{"compound": "reaction cyclo[C(CH2CH3)CH2CHCHCHCH]* → PhEt* + H* on Mo(110)", "system": "PhEt: ethylbenzene", "method": "RPBE//rev-vdW-DF2", "remark": "not checked against measurements", "reaction energy (each species adsorbed separately) [eV]": -1.03}
{"compound": "CCH₂CH₂CCCH₂CHC* + O* -> CCH₂CH₂CCCHCHC* + OH* on Ru (0001)", "method": "optB88-vdW//rev-vdW-DF2", "remark": "not checked against measurements", "reaction energy (each species adsorbed separately) [eV]": 0.64}
{"compound": "reaction RhCp(CO)2* → Rh(CO)2* + (Cp)* on Rh(211)", "method": "r²SCAN+rVV10//rev-vdW-DF2", "remark": "this method puts whole depositions too far uphill; a bond is so stretched that an adsorbate may be little more than its pieces; the slab's lower magnetic state isn't used", "reaction energy (each species adsorbed separately) [eV]": -0.19}
{"compound": "methylated a-SiO₂ (SiOCH model) with 2.8 Si-CH₃ and 1.4 OH per nm²", "system": "reaction [C2H3O2]* + Ru(EtCp)2 → EtCp* + [C2H3O2]Ru(EtCp) (Ru(EtCp)2 = bis(ethylcyclopentadienyl)ruthenium) at a full inhibitor layer of acetic acid (bound by AcOH + OH* → C2H3O2* + H2O; 0.7 per nm²), 1.45 nm² cell", "method": "rev-vdW-DF2//r²SCAN+rVV10", "remark": "not checked against measurements; one patch of a glass that a learned potential made; the slab may have a lower form", "reaction energy (from the separated reactants to the separated products) [eV]": 2.64}
{"compound": "amorphous Al₂O₃ with 7.2 OH per 100 Å² of surface", "system": "reaction [C4H12NSi]* + Mo(MeCp)(CO)2(NO) → [C4H12NSi]Mo(MeCp)(CO)(NO)* + CO (Mo(MeCp)(CO)2(NO) = dicarbonyl(methylcyclopentadienyl)(nitrosyl)molybdenum) at a full inhibitor layer of bis(dimethylamino)dimethylsilane (bound by SiMe2(NMe2)2 + H* → SiC4H12N* + C2H7N; 1.8 per nm²), 1.11 nm² cell", "method": "optB88-vdW//r²SCAN+rVV10", "remark": "not checked against measurements; one patch of a glass that a learned potential made; the slab has a lower form", "reaction energy (from the separated reactants to the adsorbed products) [eV]": 0.63, "reaction energy (from the separated reactants to the separated products) [eV]": 0.87}
{"compound": "(110) face of silicon in which every outermost atom carries one hydrogen atom", "system": "reaction Si-H* + SiCl4 → Si-SiCl3* + HCl, 1.25 nm² cell", "method": "r²SCAN+rVV10", "remark": "not checked against measurements", "reaction energy (from the separated reactants to the adsorbed products) [eV]": 0.56, "reaction energy (from the separated reactants to the separated products) [eV]": 0.77, "desorption energy of the gaseous product [eV]": 0.22}
{"compound": "loss of the CH₃CH(CH₃)NC(CH₃)NC(CH₃)CH₃ ligand from Cu(CH₃CH(CH₃)NC(CH₃)NC(CH₃)CH₃)* to the Cu(111) surface, leaving Cu*", "method": "optB88-vdW//rev-vdW-DF2", "remark": "this method puts whole depositions too far uphill", "reaction energy (each species adsorbed separately) [eV]": 0.95}
{"compound": "the reaction SiClF* → SiCl* + F* on Si-terminated C54-TiSi2(111)", "method": "rev-vdW-DF2", "remark": "not checked against measurements", "reaction energy (each species adsorbed separately) [eV]": 0.30}